| Crystal | Symmetry | System | Method | Energy difference ΔE with respect to the Cm arrangement having 47% dissimilar-atom pairs [meV per atom] |
|---|---|---|---|---|
| Mg2Zn2CdSe4Te | Cm | R3m order with 40% unlike pairs | PET-OMAD-S (machine-learned potential) | 5.158 |